Calculated properties

Si3≡C• dangling bond near the SiO2/4H-SiC polar-face interfaces, model 3, 4H-SiC(000-1) C-face/SiO2, interface no. 2, 0.9 Å on the semiconductor side by TASK (remark: one site in one model; the same calculation in HSE06 failed its lab check) → ε(0/-1) − E_VBM, 4H-SiC 1.39 eV